First-principles data

Task: estimate the HSE result for intermetallic VIrRh4 (Cmmm).
Answer: volume 13.4 Å³/atom